r²SCAN+rVV10 gives CePtSb in F4̄3m an average Ce Bader charge of 1.56 e, an average Pt Bader charge of -1.23 e and an average Sb Bader charge of -0.33 e.
DFT-r2SCAN predicts that ZrVSn in I4/mmm has an average Zr Bader charge of 1.29 e, an average V Bader charge of 0.42 e and an average Sn Bader charge of -1.71 e.
r²SCAN+rVV10 gives C₁₀H₁₀Cl₂ in P2₁ an average C Bader charge of 0.01 e, an average H Bader charge of 0.05 e and an average Cl Bader charge of -0.32 e.
DFT-r2SCAN predicts that LaRh₄B in P6/mmm has an average La Bader charge of 1.59 e, an average Rh Bader charge of -0.39 e and an average B Bader charge of -0.01 e.
DFT-r2SCAN gives BaSrMg₂Sn₂ in P3̄m1 an average Ba Bader charge of 1.24 e, an average Sr Bader charge of 1.30 e, an average Mg Bader charge of 1.31 e and an average Sn Bader charge of -2.58 e.
DFT-r2SCAN predicts that YNi5 in P6/mmm has an average Y Bader charge of 1.74 e and an average Ni Bader charge of -0.35 e.
DFT-r2SCAN predicts that SrY₂Si₃O₁₀ in P2₁/m has an average Sr Bader charge of 1.69 e, an average Y Bader charge of 2.30 e, an average Si Bader charge of 3.32 e and an average O Bader charge of -1.63 e.
DFT-r2SCAN gives Sc₈CoPt₂ in C2/m an average Sc Bader charge of 1.31 e, an average Co Bader charge of -3.51 e and an average Pt Bader charge of -3.50 e.
r²SCAN+rVV10 predicts that Fr₂SnBi₂ in Ibam has an average Fr Bader charge of 0.71 e, an average Sn Bader charge of 0.17 e and an average Bi Bader charge of -0.79 e.
DFT-r2SCAN predicts that Zr₆RhAu₅ in C2/m has an average Zr Bader charge of 1.51 e, an average Rh Bader charge of -1.53 e and an average Au Bader charge of -1.50 e.
DFT-r2SCAN predicts that Ni₅Zn₂Si in I4/mmm has an average Ni Bader charge of -0.18 e, an average Zn Bader charge of 0.23 e and an average Si Bader charge of 0.43 e.
r²SCAN+U+rVV10 predicts that MnSb₂H₄F₁₆ in P1̄ has an average Mn Bader charge of 1.71 e, an average Sb Bader charge of 3.41 e, an average H Bader charge of 0.76 e and an average F Bader charge of -0.72 e.
DFT-r2SCAN gives Sr₃Au₃Ga₈ in C2/m an average Sr Bader charge of 1.36 e, an average Au Bader charge of -1.15 e and an average Ga Bader charge of -0.08 e.
DFT-r2SCAN predicts that CuGaAl4 in C2/m has an average Cu Bader charge of -0.56 e, an average Ga Bader charge of -0.66 e and an average Al Bader charge of 0.31 e.
DFT-r2SCAN gives Sc₃Au₂In in P3̄m1 an average Sc Bader charge of 1.55 e, an average Au Bader charge of -1.99 e and an average In Bader charge of -0.67 e.
DFT-r2SCAN predicts that Pd₆InSn in P4/mmm has an average Pd Bader charge of -0.29 e, an average In Bader charge of 0.84 e and an average Sn Bader charge of 0.89 e.
r²SCAN+rVV10 gives C₁₄H₈Ag₂N₈ in P1̄ an average Ag Bader charge of 0.66 e, an average C Bader charge of 0.66 e, an average N Bader charge of -1.41 e and an average H Bader charge of 0.10 e.
DFT-r2SCAN predicts that ScAg2In4 in P4/mmm has an average Sc Bader charge of 1.38 e, an average Ag Bader charge of -0.58 e and an average In Bader charge of -0.06 e.
r²SCAN+rVV10 predicts that C₁₈H₁₄N₂O₃S in P1̄ has an average C Bader charge of 0.06 e, an average H Bader charge of 0.08 e, an average O Bader charge of -1.12 e, an average N Bader charge of -1.04 e and an average S Bader charge of 3.12 e.
DFT-r2SCAN gives Sr₂SnSi in Amm2 an average Sr Bader charge of 1.32 e, an average Sn Bader charge of -1.23 e and an average Si Bader charge of -1.41 e.
DFT-r2SCAN gives Ti₄VGe₃ in I4/mcm an average Ti Bader charge of 1.10 e, an average V Bader charge of 0.58 e and an average Ge Bader charge of -1.66 e.
r²SCAN+rVV10 predicts that GdAtCl₂ in C2/m has an average Gd Bader charge of 2.00 e, an average At Bader charge of -0.57 e and an average Cl Bader charge of -0.72 e.
r²SCAN+rVV10 gives C₁₀H₁₈P₂Pb in C2/c an average Pb Bader charge of 0.73 e, an average C Bader charge of -0.28 e, an average P Bader charge of 1.01 e and an average H Bader charge of 0.00 e.
DFT-r2SCAN predicts that Mn2Pd3Pt7 in Fmmm has an average Mn Bader charge of 1.09 e, an average Pd Bader charge of -0.01 e and an average Pt Bader charge of -0.31 e.
DFT-r2SCAN predicts that Mg₂ScUN₄ in P2/m has an average Mg Bader charge of 1.71 e, an average Sc Bader charge of 1.90 e, an average U Bader charge of 2.29 e and an average N Bader charge of -1.90 e.
DFT-r2SCAN gives Ba₇Cu₃H₁₇ in P31c an average Ba Bader charge of 1.43 e, an average Cu Bader charge of 0.09 e and an average H Bader charge of -0.60 e.
DFT-r2SCAN predicts that MgNi12B5 in Immm has an average Mg Bader charge of 1.57 e, an average Ni Bader charge of -0.06 e and an average B Bader charge of -0.18 e.
r²SCAN+rVV10 predicts that C₂₂H₁₀Br₂F₄ in P1̄ has an average C Bader charge of 0.10 e, an average H Bader charge of 0.06 e, an average Br Bader charge of 0.03 e and an average F Bader charge of -0.68 e.
DFT-r2SCAN predicts that CrRh₂Se₄ in C2/m has an average Cr Bader charge of 1.16 e, an average Rh Bader charge of 0.31 e and an average Se Bader charge of -0.44 e.
DFT-r2SCAN predicts that YZr₂B₆ in P6/mmm has an average Y Bader charge of 1.59 e, an average Zr Bader charge of 1.65 e and an average B Bader charge of -0.81 e.
r²SCAN+rVV10 predicts that Eu₂SeBr₂ in P3̄m1 has an average Eu Bader charge of 1.49 e, an average Se Bader charge of -1.45 e and an average Br Bader charge of -0.76 e.
r²SCAN+rVV10 predicts that C₁₂H₁₀Br₂CdN₄S₂ in C2/c has an average Cd Bader charge of 1.06 e, an average C Bader charge of 0.27 e, an average N Bader charge of -1.37 e, an average H Bader charge of 0.23 e, an average S Bader charge of 0.12 e and an average Br Bader charge of -0.64 e.